Task: estimate the LAK on r²SCAN geometries result for a Ga atom (bonded to 5 O; to 4 O without the defect; 3.32 Å from the defect) at an O vacancy (charge 0; the missing O was bonded to 2 In and 1 Zn; nearest metals Zn at 1.6 Å, In at 1.9 Å, In at 1.9 Å, Ga at 3.3 Å and Zn at 3.6 Å) in non-crystalline InGaZnO₄ formed by cooling at 3 kelvin per picosecond (remark: such values missed their lab check; a learned potential made the glass).
Answer: quadrupole coupling C_Q of ⁷¹Ga -12.6 MHz

Q: What does DFT-r2SCAN give for a Ga atom (bonded to 5 O; 3.71 Å from the defect) at an O vacancy (charge +2; the missing O was bonded to 3 In; nearest metals In at 2.2 Å, In at 2.2 Å, In at 2.7 Å, In at 3.4 Å and In at 3.6 Å) in amorphous multicomponent oxide with In, Ga and Zn cations in a mole ratio of 3:1:1 (remark: such values missed their lab check; a learned potential made the glass; includes a lasting rearrangement of the glass)?
A: The quadrupole coupling C_Q of ⁷¹Ga is -17.6 MHz and the field-gradient asymmetry η is 0.82.

Q: What does r²SCAN with semicore states give for a Ga atom (bonded to 5 O at 1.85 to 2.02 Å) in amorphous multicomponent oxide with In, Ga and Zn cations in a mole ratio of 2:3:1 (quenched structure 2, no defects) (remark: such values missed their lab check; a learned potential made the glass; the sign means little, as η is near 1)?
A: The quadrupole coupling C_Q of ⁷¹Ga is -19.5 MHz.

Q: What does HSE06 on r²SCAN geometries give for a Ga atom (bonded to 4 O; 3.43 Å from the defect) at interstitial H (charge -1; as a hydroxyl; nearest metals Ga at 2.4 Å, Ga at 2.7 Å, Ga at 2.8 Å, Ga at 2.9 Å and Ga at 3.1 Å) in amorphous Ga2O3 (remark: such values missed their lab check; a learned potential made the glass; metals trap two of the electrons, and in HSE06 such forms are almost never as stable as charge +1)?
A: The quadrupole coupling C_Q of ⁷¹Ga is 23.3 MHz.

Task: estimate the LAK on r²SCAN geometries result for a Ga atom (bonded to 4 O at 1.80 to 1.88 Å) in amorphous multicomponent oxide with In, Ga and Zn cations in a mole ratio of 1:2:1 (quenched structure 1, no defects) (remark: such values missed their lab check; a learned potential made the glass).
Answer: quadrupole coupling C_Q of ⁷¹Ga 18.6 MHz

Task: estimate the DFT-r2SCAN result for a Ga atom (bonded to 4 O; 2.31 Å from the defect) at interstitial H (charge -1; as a hydroxyl; nearest metals Ga at 2.3 Å, Zn at 2.5 Å, Zn at 2.8 Å, Zn at 2.9 Å and Zn at 3.0 Å) in a-GaZnO (Ga:Zn = 1:1) (remark: such values missed their lab check; a learned potential made the glass; metals trap two of the electrons, and in HSE06 such forms are almost never as stable as charge +1; includes a lasting rearrangement of the glass; the sign means little, as η is near 1).
Answer: quadrupole coupling C_Q of ⁷¹Ga -12.4 MHz and field-gradient asymmetry η 0.92

Q: What does HSE06 on r²SCAN geometries give for a Ga atom (with a share of the trapped electrons; neighbours O at 1.91, 1.98, 2.05 and 2.27 Å; nearest metal Ga at 2.56 Å; 1.57 Å from the defect) at an O vacancy (charge 0; the missing O was bonded to 2 Ga and 1 Zn; nearest metals Ga at 1.6 Å, Ga at 1.6 Å, Zn at 2.9 Å, Zn at 3.4 Å and Zn at 3.4 Å) in a-GaZnO (Ga:Zn = 1:2) (remark: such values missed their lab check; a learned potential made the glass; includes a lasting rearrangement of the glass)?
A: The quadrupole coupling C_Q of ⁷¹Ga is -22.4 MHz and the field-gradient asymmetry η is 0.75.

Q: What does DFT-r2SCAN give for a Ga atom (bonded to 4 O; 3.86 Å from the defect) at an O vacancy (charge 0; the missing O was bonded to 4 Ga; nearest metals Ga at 1.3 Å, Ga at 1.6 Å, Ga at 2.3 Å, Ga at 2.3 Å and Ga at 3.4 Å) in a-InGaO (In:Ga = 1:5) (remark: such values missed their lab check; a learned potential made the glass)?
A: The quadrupole coupling C_Q of ⁷¹Ga is -11.3 MHz and the field-gradient asymmetry η is 0.32.

Task: estimate the HSE06 on r²SCAN geometries result for a Ga atom (bonded to 5 O; 3.97 Å from the defect) at an O vacancy holding one H (charge -1; as H on metal; the missing O was bonded to 4 Ga; nearest metals Ga at 1.7 Å, Ga at 2.0 Å, Ga at 2.2 Å, Ga at 2.2 Å and Ga at 3.3 Å) in a-InGaO (In:Ga = 1:2) (remark: such values missed their lab check; a learned potential made the glass; it may ionize in a larger cell; metals trap two of the electrons, and in HSE06 such forms are almost never as stable as charge +1).
Answer: quadrupole coupling C_Q of ⁷¹Ga -28.1 MHz

Task: estimate the DFT-r2SCAN result for a Ga atom (bonded to 4 O at 1.82 to 1.89 Å) in amorphous multicomponent oxide with In, Ga and Zn cations in a mole ratio of 4:2:3 (quenched structure 3, no defects) (remark: such values missed their lab check; a learned potential made the glass).
Answer: quadrupole coupling C_Q of ⁷¹Ga 17.3 MHz and field-gradient asymmetry η 0.65

Q: What does LAK on r²SCAN geometries give for a Ga atom (neighbours O at 1.84, 1.84 and 1.88 Å; H at 1.55 Å; nearest metal Zn at 3.01 Å; 1.55 Å from the defect) at an O vacancy holding one H (charge -1; as H on metal; the missing O was bonded to 2 Ga and 2 Zn; nearest metals Ga at 1.4 Å, Ga at 1.7 Å, Ga at 2.1 Å, Ga at 3.0 Å and Ga at 3.6 Å) in amorphous Ga-Zn oxide (Ga:Zn = 5:1) (remark: such values missed their lab check; a learned potential made the glass; metals trap two of the electrons, and in HSE06 such forms are almost never as stable as charge +1; the sign means little, as η is near 1)?
A: The quadrupole coupling C_Q of ⁷¹Ga is 20.4 MHz and the field-gradient asymmetry η is 0.91.

Q: What does HSE06 on r²SCAN geometries give for a Ga atom (bonded to 4 O; 3.12 Å from the defect) at interstitial H (charge -1; as H on metal; nearest metals Zn at 1.7 Å, Zn at 1.8 Å, Zn at 1.9 Å, Ga at 3.1 Å and Ga at 3.5 Å) in amorphous Ga-Zn oxide (Ga:Zn = 2:1) (remark: such values missed their lab check; a learned potential made the glass; usually not the lowest form at this charge; includes a lasting rearrangement of the glass)?
A: The quadrupole coupling C_Q of ⁷¹Ga is -20.7 MHz.

Q: What does DFT-r2SCAN give for a Ga atom (bonded to 4 O; 2.54 Å from the defect) at interstitial H (charge +1; as a hydroxyl; nearest metals Zn at 2.2 Å, Ga at 2.5 Å, In at 2.6 Å, In at 2.9 Å and In at 2.9 Å) in amorphous In-Ga-Zn oxide (In:Ga:Zn = 3:1:2) (remark: such values missed their lab check; a learned potential made the glass)?
A: The quadrupole coupling C_Q of ⁷¹Ga is 16.3 MHz and the field-gradient asymmetry η is 0.30.

Task: estimate the DFT-r2SCAN result for a Ga atom (bonded to 4 O; 3.67 Å from the defect) at interstitial H (charge +1; as a hydroxyl; nearest metals In at 2.7 Å, In at 2.7 Å, Ga at 2.8 Å, In at 2.8 Å and In at 2.9 Å) in a-InGaO (In:Ga = 1:1) (remark: such values missed their lab check; a learned potential made the glass; includes a lasting rearrangement of the glass).
Answer: quadrupole coupling C_Q of ⁷¹Ga -12.0 MHz and field-gradient asymmetry η 0.47

Q: What does LAK on r²SCAN geometries give for a Ga atom (bonded to 4 O; 3.71 Å from the defect) at interstitial H (charge -1; as a hydroxyl; nearest metals Ga at 2.6 Å, In at 2.7 Å, In at 2.8 Å, In at 2.9 Å and Zn at 2.9 Å) in amorphous multicomponent oxide with In, Ga and Zn cations in a mole ratio of 1:4:1 (remark: such values missed their lab check; a learned potential made the glass; metals trap two of the electrons, and in HSE06 such forms are almost never as stable as charge +1; includes a lasting rearrangement of the glass)?
A: The quadrupole coupling C_Q of ⁷¹Ga is -17.7 MHz.